Relaxed structures from a DFT study of Ge on Al's site at the threading edge (a-type) dislocation in AlN (P63mc)

They can include metastable forms and reference structures, such as a clean host or a free molecule. Learned potentials proposed many of the starting structures, and made any amorphous part.

The defect in the dipole's cell (Al339GeN340, charge +1), relaxed in r2SCAN:
680
Lattice="26.4386 0 -0.0002 1.6211 26.9622 -0.0001 0 0 9.9566" pbc="T T T"
Al 20.922 19.022 0.011
Al 23.443 19.03 0.009
Al 18.098 19.341 0
Al 20.376 21.886 0.011
N 8.979 9.06 1.818
N 22.188 16.238 1.845
N 18.929 0.197 1.899
N 22.191 0.185 1.898
N 15.631 0.338 1.901
N 25.477 0.258 1.898
N 2.367 0.421 1.898
N 12.304 0.536 1.901
N 5.697 0.588 1.899
N 8.999 0.647 1.901
N 20.57 2.832 1.894
N 23.811 2.846 1.894
N 0.641 2.939 1.895
N 17.328 2.9 1.896
N 3.959 3.103 1.897
N 14.038 3.056 1.898
N 7.325 3.301 1.9
N 10.683 3.276 1.9
N 19.007 5.521 1.891
N 22.19 5.487 1.889
N 25.382 5.533 1.891
N 15.805 5.632 1.896
N 2.168 5.656 1.895
N 12.53 5.838 1.903
N 5.464 5.871 1.903
N 8.984 6.242 1.929
N 20.658 8.19 1.881
N 23.725 8.193 1.881
N 17.613 8.283 1.881
N 26.777 8.292 1.881
N 3.333 8.48 1.877
N 14.624 8.461 1.878
N 11.75 8.734 1.855
N 6.203 8.766 1.853
N 22.19 10.886 1.873
N 19.208 10.954 1.874
N 25.174 10.955 1.874
N 1.678 11.146 1.875
N 16.268 11.139 1.877
N 4.582 11.39 1.869
N 13.366 11.373 1.87
N 7.482 11.628 1.854
N 10.476 11.62 1.855
N 20.715 13.609 1.866
N 23.663 13.607 1.865
N 17.805 13.814 1.875
N 26.574 13.814 1.873
N 3.047 14.047 1.874
N 14.896 14.042 1.876
N 5.979 14.249 1.869
N 11.971 14.245 1.869
N 8.977 14.317 1.867
N 19.329 16.468 1.871
N 25.042 16.466 1.868
N 1.505 16.709 1.877
N 16.432 16.716 1.88
N 4.455 16.895 1.876
N 13.488 16.898 1.877
N 7.461 16.991 1.875
N 10.487 16.992 1.875
N 20.894 19.121 1.864
N 23.47 19.156 1.866
N 18.072 19.37 1.881
N 26.297 19.354 1.874
N 2.832 19.524 1.881
N 15.101 19.541 1.883
N 5.887 19.636 1.882
N 12.056 19.646 1.883
N 8.974 19.679 1.882
N 20.416 21.845 1.91
N 23.952 21.867 1.898
N 17.038 22.086 1.902
N 27.322 22.052 1.898
N 4.153 22.212 1.894
N 13.784 22.245 1.895
N 7.375 22.306 1.891
N 10.576 22.319 1.891
N 22.208 24.468 1.9
N 25.47 24.547 1.898
N 18.86 24.58 1.906
N 2.393 24.719 1.898
N 15.522 24.787 1.901
N 5.705 24.875 1.896
N 12.236 24.927 1.898
N 8.978 24.956 1.896
Al 22.101 20.636 2.389
Al 18.934 2.018 2.474
Al 22.191 2.001 2.474
Al 15.653 2.148 2.475
Al 25.464 2.07 2.474
Al 2.333 2.22 2.475
Al 12.328 2.347 2.475
Al 5.672 2.395 2.475
Al 9 2.466 2.475
Al 20.589 4.636 2.475
Al 23.795 4.649 2.475
Al 0.582 4.738 2.476
Al 17.381 4.704 2.476
Al 3.857 4.896 2.478
Al 14.13 4.855 2.478
Al 7.227 5.1 2.494
Al 10.79 5.071 2.5
Al 19.104 7.32 2.478
Al 22.192 7.285 2.477
Al 25.284 7.331 2.478
Al 1.909 7.45 2.48
Al 16.049 7.429 2.48
Al 4.901 7.638 2.482
Al 13.06 7.612 2.482
Al 7.715 7.944 2.491
Al 10.226 7.917 2.487
Al 20.68 9.98 2.477
Al 23.701 9.982 2.477
Al 17.682 10.079 2.478
Al 26.703 10.086 2.477
Al 3.214 10.279 2.475
Al 14.736 10.263 2.475
Al 6.112 10.54 2.471
Al 11.837 10.516 2.471
Al 8.977 10.761 2.469
Al 19.207 12.735 2.476
Al 22.188 12.661 2.475
Al 25.172 12.735 2.475
Al 1.662 12.942 2.474
Al 16.281 12.936 2.475
Al 4.574 13.177 2.473
Al 13.371 13.164 2.473
Al 7.494 13.379 2.474
Al 10.457 13.373 2.474
Al 20.7 15.368 2.475
Al 23.672 15.364 2.475
Al 17.806 15.603 2.477
Al 26.567 15.601 2.474
Al 3.038 15.837 2.475
Al 14.903 15.836 2.476
Al 5.984 16.023 2.475
Al 11.963 16.02 2.476
Al 8.975 16.086 2.475
Al 22.19 17.96 2.458
Al 19.406 18.246 2.477
Al 24.951 18.245 2.469
Al 1.404 18.495 2.477
Al 16.527 18.509 2.479
Al 4.394 18.677 2.475
Al 13.547 18.683 2.477
Al 7.443 18.771 2.474
Al 10.506 18.772 2.475
Al 18.613 21.102 2.459
Al 25.758 21.073 2.46
Al 2.585 21.291 2.469
Al 15.35 21.315 2.471
Al 5.795 21.417 2.472
Al 12.154 21.429 2.473
Al 8.978 21.462 2.473
Al 20.47 23.639 2.476
Ge 23.856 23.637 2.463
Al 27.238 23.825 2.48
Al 17.13 23.876 2.474
Al 4.095 23.997 2.474
Al 13.842 24.036 2.474
Al 7.36 24.095 2.474
Al 10.598 24.11 2.474
Al 22.179 26.323 2.478
Al 18.871 26.399 2.475
Al 25.468 26.383 2.479
Al 2.364 26.515 2.476
Al 15.548 26.591 2.474
Al 5.687 26.672 2.474
Al 12.25 26.731 2.474
Al 8.98 26.758 2.473
N 7.685 7.846 4.341
N 10.259 7.828 4.342
N 8.976 10.73 4.327
N 23.681 15.338 4.349
N 22.181 17.904 4.315
N 24.959 18.202 4.346
N 18.936 2.031 4.384
N 22.192 2.005 4.384
N 25.462 2.089 4.383
N 2.332 2.246 4.385
N 15.653 2.169 4.387
N 5.673 2.421 4.39
N 12.324 2.372 4.391
N 8.999 2.489 4.391
N 20.592 4.643 4.379
N 17.386 4.714 4.381
N 23.793 4.658 4.379
N 0.576 4.753 4.38
N 3.85 4.915 4.385
N 14.135 4.871 4.385
N 7.236 5.128 4.392
N 10.771 5.104 4.392
N 19.11 7.315 4.37
N 22.192 7.284 4.37
N 25.278 7.329 4.369
N 1.894 7.44 4.367
N 16.064 7.418 4.369
N 4.868 7.612 4.361
N 13.091 7.585 4.362
N 20.678 9.97 4.365
N 23.703 9.973 4.364
N 17.677 10.062 4.365
N 26.708 10.071 4.364
N 14.732 10.241 4.365
N 3.218 10.258 4.363
N 6.115 10.51 4.352
N 11.833 10.486 4.354
N 22.188 12.647 4.359
N 19.194 12.716 4.361
N 25.184 12.717 4.36
N 1.677 12.921 4.363
N 16.267 12.915 4.365
N 13.358 13.143 4.362
N 4.587 13.156 4.361
N 7.5 13.36 4.35
N 10.449 13.353 4.351
N 20.688 15.341 4.35
N 17.796 15.583 4.364
N 26.58 15.578 4.361
N 3.045 15.822 4.365
N 14.895 15.818 4.367
N 5.989 16.011 4.362
N 11.956 16.006 4.363
N 8.974 16.077 4.361
N 19.41 18.22 4.355
N 1.391 18.487 4.37
N 16.54 18.496 4.373
N 4.387 18.674 4.372
N 13.553 18.676 4.373
N 7.44 18.771 4.371
N 10.507 18.771 4.371
N 22.177 20.731 4.421
N 18.644 21.118 4.4
N 25.702 21.096 4.393
N 2.559 21.309 4.388
N 15.367 21.325 4.389
N 5.785 21.431 4.382
N 12.161 21.439 4.382
N 8.978 21.474 4.38
N 20.491 23.679 4.392
N 23.846 23.655 4.371
N 17.136 23.9 4.391
N 27.21 23.86 4.387
N 4.087 24.022 4.386
N 7.359 24.117 4.384
N 10.599 24.129 4.384
N 13.845 24.056 4.387
N 22.174 26.31 4.389
N 18.871 26.42 4.391
N 25.471 26.373 4.387
N 2.361 26.541 4.387
N 15.546 26.616 4.39
N 5.687 26.699 4.387
N 8.98 26.782 4.387
N 12.249 26.753 4.388
Al 12.539 5.847 4.938
Al 5.451 5.882 4.937
Al 8.978 6.303 4.86
Al 8.978 9.001 4.939
Al 18.912 0.237 4.966
Al 22.192 0.213 4.968
Al 25.494 0.302 4.965
Al 15.616 0.372 4.964
Al 2.377 0.457 4.964
Al 5.702 0.615 4.961
Al 12.296 0.563 4.962
Al 8.998 0.67 4.96
Al 17.322 2.927 4.961
Al 20.569 2.857 4.963
Al 23.813 2.873 4.962
Al 0.646 2.971 4.961
Al 3.961 3.133 4.958
Al 14.033 3.084 4.959
Al 7.326 3.329 4.952
Al 10.68 3.306 4.952
Al 19.011 5.534 4.96
Al 22.19 5.502 4.961
Al 25.379 5.548 4.959
Al 15.812 5.644 4.955
Al 2.159 5.67 4.954
Al 20.658 8.189 4.963
Al 23.725 8.192 4.963
Al 17.615 8.276 4.964
Al 26.775 8.286 4.963
Al 14.629 8.445 4.963
Al 3.327 8.465 4.962
Al 6.208 8.729 4.953
Al 11.746 8.699 4.953
Al 19.2 10.938 4.966
Al 22.19 10.874 4.966
Al 25.182 10.94 4.965
Al 1.689 11.126 4.963
Al 16.257 11.118 4.964
Al 13.353 11.349 4.961
Al 4.595 11.366 4.961
Al 7.493 11.599 4.958
Al 10.463 11.59 4.958
Al 20.705 13.584 4.967
Al 23.67 13.582 4.967
Al 17.789 13.789 4.965
Al 26.59 13.786 4.964
Al 3.064 14.023 4.963
Al 14.879 14.018 4.964
Al 5.993 14.228 4.963
Al 11.956 14.222 4.963
Al 8.976 14.299 4.961
Al 22.185 16.197 4.966
Al 19.321 16.434 4.968
Al 25.053 16.422 4.965
Al 1.513 16.684 4.967
Al 16.423 16.691 4.969
Al 4.463 16.877 4.967
Al 13.479 16.879 4.968
Al 7.464 16.98 4.965
Al 10.484 16.98 4.966
Al 20.926 19.028 4.995
Al 23.447 19.005 4.991
Al 18.098 19.342 4.98
Al 26.266 19.32 4.978
Al 2.821 19.513 4.973
Al 15.112 19.529 4.974
Al 5.885 19.634 4.969
Al 12.06 19.642 4.969
Al 8.975 19.678 4.967
Al 23.94 21.829 4.989
Al 20.374 21.884 5.003
Al 17.033 22.104 4.974
Al 27.322 22.067 4.976
Al 4.154 22.228 4.969
Al 7.376 22.32 4.966
Al 10.577 22.331 4.966
Al 13.784 22.258 4.968
Al 22.141 24.509 4.978
Al 18.83 24.616 4.971
Al 25.531 24.586 4.98
Al 2.412 24.752 4.97
Al 15.511 24.813 4.967
Al 5.713 24.901 4.966
Al 12.233 24.947 4.965
Al 8.98 24.977 4.964
N 11.75 8.734 6.834
N 6.203 8.766 6.831
N 8.979 9.06 6.797
N 4.582 11.39 6.847
N 13.366 11.373 6.848
N 7.482 11.628 6.833
N 10.476 11.62 6.833
N 20.715 13.608 6.844
N 23.663 13.606 6.843
N 5.979 14.249 6.847
N 11.971 14.245 6.848
N 8.977 14.317 6.845
N 22.187 16.235 6.824
N 19.329 16.471 6.85
N 25.046 16.46 6.846
N 20.901 19.131 6.847
N 23.474 19.123 6.839
N 18.924 0.206 6.878
N 22.19 0.183 6.878
N 15.628 0.34 6.879
N 25.481 0.265 6.877
N 2.368 0.422 6.876
N 12.303 0.536 6.879
N 5.697 0.588 6.877
N 8.999 0.648 6.879
N 20.57 2.833 6.873
N 23.81 2.847 6.873
N 0.642 2.941 6.874
N 17.327 2.902 6.874
N 3.959 3.104 6.875
N 14.037 3.057 6.876
N 7.325 3.301 6.878
N 10.683 3.276 6.879
N 19.007 5.521 6.869
N 22.19 5.488 6.868
N 25.381 5.533 6.869
N 15.804 5.633 6.874
N 2.168 5.656 6.874
N 12.53 5.838 6.881
N 5.465 5.872 6.882
N 8.984 6.242 6.907
N 20.658 8.19 6.859
N 23.725 8.193 6.859
N 17.613 8.283 6.86
N 26.777 8.291 6.859
N 3.333 8.48 6.855
N 14.624 8.461 6.857
N 22.19 10.886 6.851
N 19.208 10.954 6.853
N 25.174 10.955 6.852
N 1.678 11.146 6.854
N 16.268 11.139 6.855
N 17.805 13.815 6.853
N 26.575 13.812 6.852
N 3.047 14.047 6.853
N 14.896 14.043 6.854
N 1.505 16.709 6.855
N 16.432 16.717 6.858
N 4.455 16.895 6.854
N 13.488 16.898 6.855
N 7.461 16.991 6.853
N 10.487 16.992 6.853
N 18.073 19.373 6.86
N 26.294 19.355 6.855
N 2.832 19.525 6.86
N 15.102 19.541 6.862
N 5.887 19.636 6.86
N 12.057 19.646 6.861
N 8.974 19.679 6.86
N 23.939 21.845 6.875
N 20.405 21.854 6.894
N 17.037 22.086 6.882
N 27.319 22.052 6.879
N 4.152 22.212 6.872
N 13.784 22.245 6.873
N 7.374 22.306 6.87
N 10.576 22.319 6.87
N 22.175 24.473 6.881
N 25.494 24.545 6.881
N 18.851 24.585 6.885
N 2.397 24.719 6.878
N 15.521 24.787 6.879
N 5.705 24.875 6.875
N 12.236 24.927 6.876
N 8.978 24.956 6.874
Al 6.112 10.54 7.449
Al 11.837 10.516 7.449
Al 8.977 10.761 7.447
Al 22.185 17.958 7.441
Al 22.176 20.654 7.354
Al 18.621 21.108 7.436
Al 25.727 21.083 7.428
Al 2.579 21.294 7.448
Al 15.351 21.315 7.449
Al 23.848 23.639 7.439
Al 20.484 23.655 7.446
Al 22.172 26.303 7.449
Al 25.472 26.362 7.45
Al 18.934 2.02 7.453
Al 22.191 1.996 7.453
Al 15.653 2.15 7.453
Al 25.463 2.071 7.454
Al 2.333 2.22 7.454
Al 12.328 2.348 7.454
Al 5.672 2.395 7.453
Al 9 2.466 7.453
Al 20.59 4.636 7.454
Al 23.795 4.648 7.454
Al 0.582 4.739 7.454
Al 17.381 4.705 7.454
Al 3.857 4.896 7.456
Al 14.13 4.856 7.456
Al 7.227 5.1 7.473
Al 10.79 5.071 7.479
Al 19.104 7.32 7.457
Al 22.192 7.286 7.456
Al 25.284 7.331 7.456
Al 1.909 7.45 7.458
Al 16.049 7.43 7.459
Al 4.901 7.638 7.46
Al 13.06 7.612 7.46
Al 7.715 7.944 7.469
Al 10.227 7.917 7.465
Al 20.68 9.98 7.455
Al 23.701 9.982 7.455
Al 17.682 10.079 7.456
Al 26.703 10.086 7.456
Al 3.214 10.278 7.453
Al 14.736 10.263 7.454
Al 19.206 12.735 7.455
Al 22.188 12.661 7.453
Al 25.172 12.735 7.454
Al 1.663 12.941 7.453
Al 16.281 12.937 7.453
Al 4.575 13.177 7.451
Al 13.371 13.165 7.451
Al 7.494 13.379 7.452
Al 10.457 13.373 7.452
Al 20.699 15.367 7.454
Al 23.672 15.363 7.453
Al 17.806 15.605 7.455
Al 26.569 15.599 7.453
Al 3.038 15.838 7.453
Al 14.903 15.837 7.454
Al 5.984 16.023 7.454
Al 11.963 16.02 7.454
Al 8.975 16.087 7.453
Al 24.956 18.237 7.451
Al 19.411 18.252 7.452
Al 1.402 18.498 7.455
Al 16.529 18.51 7.457
Al 4.394 18.677 7.454
Al 13.547 18.683 7.455
Al 7.443 18.771 7.453
Al 10.506 18.772 7.453
Al 5.794 21.417 7.45
Al 12.155 21.429 7.451
Al 8.978 21.462 7.451
Al 27.22 23.834 7.451
Al 17.131 23.877 7.453
Al 4.094 23.997 7.453
Al 13.842 24.036 7.453
Al 7.36 24.095 7.452
Al 10.598 24.11 7.452
Al 18.869 26.401 7.452
Al 2.364 26.515 7.453
Al 15.547 26.592 7.453
Al 5.687 26.672 7.452
Al 12.25 26.731 7.452
Al 8.98 26.758 7.452
N 19.11 7.315 9.348
N 22.192 7.285 9.349
N 25.278 7.329 9.348
N 1.893 7.44 9.346
N 16.064 7.418 9.347
N 4.868 7.612 9.339
N 13.091 7.584 9.341
N 7.685 7.846 9.32
N 10.259 7.828 9.32
N 20.678 9.97 9.343
N 23.703 9.973 9.343
N 17.677 10.062 9.344
N 26.708 10.071 9.343
N 14.732 10.241 9.343
N 3.218 10.258 9.342
N 6.115 10.51 9.33
N 11.833 10.486 9.332
N 8.976 10.73 9.305
N 22.188 12.647 9.337
N 19.194 12.716 9.339
N 25.184 12.717 9.338
N 1.676 12.921 9.342
N 16.267 12.915 9.343
N 13.358 13.142 9.34
N 4.587 13.156 9.339
N 7.5 13.36 9.328
N 10.449 13.353 9.329
N 20.689 15.341 9.329
N 23.681 15.338 9.327
N 17.795 15.582 9.342
N 26.578 15.579 9.34
N 3.045 15.822 9.344
N 14.894 15.818 9.345
N 5.989 16.011 9.34
N 11.956 16.006 9.341
N 8.974 16.077 9.339
N 22.184 17.906 9.299
N 19.408 18.218 9.331
N 24.954 18.205 9.33
N 1.391 18.488 9.348
N 7.44 18.771 9.349
N 10.507 18.771 9.349
N 18.936 2.031 9.365
N 22.192 2.007 9.363
N 25.462 2.088 9.363
N 2.331 2.246 9.364
N 15.653 2.169 9.366
N 5.673 2.421 9.368
N 12.324 2.372 9.369
N 8.999 2.489 9.369
N 20.592 4.643 9.357
N 17.386 4.714 9.359
N 23.793 4.658 9.357
N 0.577 4.753 9.358
N 3.85 4.915 9.363
N 14.135 4.871 9.364
N 7.236 5.128 9.371
N 10.77 5.104 9.37
N 16.539 18.496 9.351
N 4.387 18.674 9.35
N 13.552 18.676 9.351
N 22.212 20.732 9.402
N 18.647 21.117 9.381
N 25.698 21.096 9.375
N 2.558 21.309 9.367
N 15.367 21.325 9.368
N 5.785 21.431 9.36
N 12.161 21.439 9.361
N 8.978 21.474 9.358
N 20.497 23.683 9.378
N 23.846 23.66 9.363
N 17.138 23.9 9.371
N 27.204 23.862 9.371
N 4.086 24.023 9.366
N 7.358 24.117 9.363
N 10.599 24.129 9.363
N 13.846 24.056 9.366
N 22.174 26.311 9.37
N 18.871 26.42 9.37
N 25.47 26.375 9.367
N 2.36 26.541 9.366
N 15.546 26.616 9.368
N 5.687 26.699 9.366
N 8.98 26.782 9.365
N 12.249 26.753 9.366
Al 8.978 6.303 9.838
Al 18.916 0.234 9.939
Al 22.192 0.213 9.938
Al 25.491 0.298 9.938
Al 15.617 0.371 9.941
Al 2.376 0.457 9.941
Al 5.702 0.615 9.939
Al 12.296 0.563 9.94
Al 8.998 0.67 9.938
Al 17.323 2.926 9.939
Al 20.569 2.857 9.94
Al 23.813 2.873 9.939
Al 0.646 2.97 9.938
Al 3.961 3.133 9.936
Al 14.033 3.083 9.937
Al 7.326 3.329 9.93
Al 10.68 3.306 9.93
Al 19.011 5.534 9.938
Al 22.191 5.502 9.939
Al 25.379 5.548 9.937
Al 15.812 5.644 9.934
Al 2.159 5.67 9.932
Al 12.539 5.847 9.917
Al 5.451 5.882 9.915
Al 20.658 8.189 9.942
Al 23.725 8.192 9.941
Al 17.614 8.276 9.942
Al 26.775 8.286 9.941
Al 14.629 8.445 9.941
Al 3.327 8.465 9.94
Al 6.207 8.729 9.931
Al 11.746 8.699 9.932
Al 8.978 9.001 9.917
Al 19.2 10.938 9.944
Al 22.19 10.874 9.944
Al 25.182 10.94 9.943
Al 1.689 11.126 9.941
Al 16.257 11.118 9.942
Al 13.353 11.349 9.939
Al 4.595 11.366 9.939
Al 7.493 11.599 9.936
Al 10.463 11.59 9.937
Al 20.706 13.585 9.946
Al 23.67 13.583 9.945
Al 17.788 13.789 9.943
Al 26.59 13.787 9.942
Al 3.064 14.023 9.942
Al 14.879 14.018 9.942
Al 5.993 14.228 9.941
Al 11.956 14.222 9.941
Al 8.976 14.299 9.939
Al 22.186 16.198 9.943
Al 19.32 16.433 9.945
Al 25.05 16.425 9.944
Al 1.512 16.684 9.945
Al 16.423 16.691 9.947
Al 4.463 16.877 9.945
Al 13.479 16.879 9.946
Al 7.464 16.98 9.944
Al 10.484 16.98 9.944
Al 26.265 19.323 9.95
Al 5.885 19.634 9.947
Al 12.06 19.642 9.947
Al 8.975 19.678 9.946
Al 23.936 21.852 9.923
Al 27.317 22.068 9.945
Al 4.153 22.228 9.946
Al 7.376 22.32 9.944
Al 10.577 22.331 9.944
Al 13.784 22.258 9.946
Al 22.176 24.497 9.908
Al 18.836 24.615 9.944
Al 25.498 24.571 9.909
Al 2.407 24.75 9.943
Al 15.512 24.813 9.945
Al 5.712 24.901 9.943
Al 12.233 24.947 9.943
Al 8.98 24.977 9.942
Al 2.82 19.513 9.95
Al 15.112 19.529 9.952
Al 17.034 22.104 9.951
